We ran r2SCAN on Ni substituting for Si at the (131) twin boundary in C54 TiSi2 (one solute atom per 0.73 nm², with a the shortest axis and c the longest) (remark: not checked against measurements) and found that its ΔE$_{seg}$ for the lowest-energy segregation site, bulk TiSi$_2$ substitutional reference (negative = attractive) is -1.24 eV.